First-principles data

RPA@r²SCAN gives In2AlGaO6 (space group Cm) a ΔE_mix vs. Cmc21 InGaO3 and Cmc21 InAlO3 of 1.874 meV atom⁻¹.